First-principles data

| Compound | Space group | measured | Functional | Formation energy [eV per atom] |
|---|---|---|---|---|
| Re₃As₇ | Im3̄m | formation enthalpy -22.8 kcal/mol (298 K) | r2SCAN+rVV10 | -0.11 |
| NaSr4SiS4 | Pban | - | DFT-r2SCAN | -1.96 |
| Ba₄Ru₃O₁₀ | Cmce | - | DFT-r2SCAN | -2.16 |
| Ni₃InSn₄Sb | P3m1 | - | DFT-r2SCAN | -0.04 |
| W₂B₃ | Cmcm | - | DFT-r2SCAN | -0.19 |
| PbO | P4/n | PbO (litharge, tetragonal, B10 type, P4/nmm): formation enthalpy -219.2 kJ/mol, or -1.136 eV/atom (298 K) | HSE06+D3 | -1.01 |
| Ho₂O₂Te | I4/mmm | - | r2SCAN+rVV10 | -3.36 |
| MoGaB | Cmcm | - | DFT-r2SCAN | -0.32 |
| Bi₃Sb₃F₂₂ | P1 | - | HSEsol | -2.43 |
| Sr₃Y₈CrF₃₂ | Cm | - | r2SCAN0 | -4.40 |
| Y₆IrAl | Pmc2₁ | - | DFT-r2SCAN | -0.38 |
| PtIn | C2/m | - | DFT-r2SCAN | -0.58 |
| Nb11Pd | P4/mmm | - | DFT-r2SCAN | -0.07 |
| Hf₂Zr₄Ru₅Pt₂ | I4/mmm | - | DFT-r2SCAN | -0.83 |
| RbHf₃TiN₅ | R3m | - | DFT-r2SCAN | -1.66 |
| K₂Sc₁₂Ge₃PS₁₁ | C2 | - | DFT-r2SCAN | -1.85 |
| ScAl4N5 | R3m | - | DFT-r2SCAN | -1.64 |
| AuInTe₂ | R3̄m | - | DFT-r2SCAN | -0.19 |
| cubic ZnS | - | formation enthalpy -206 kJ/mol, or -1.068 eV/atom (zincblende, 298.15 K) | r2SCANh | -1.03 |
| Mg₃GeTa₆O₂₀ | Cmm2 | - | DFT-HSE06 | -2.82 |
| Au₂GaGe₃As | Fmm2 | - | DFT-r2SCAN | -0.04 |
| LuScO3 | P-1 | - | DFT-r2SCAN | -3.84 |
| BaPdCl6 | R-3 | - | DFT-r2SCAN | -1.44 |
| ThOs₂Si | Cmcm | - | r2SCAN+rVV10 | -0.59 |